Simulation summary

CoCrSi2 (space group P21), (001) surface plane, 4.6 Å film; GGA-PBE; work function φ 4.05 eV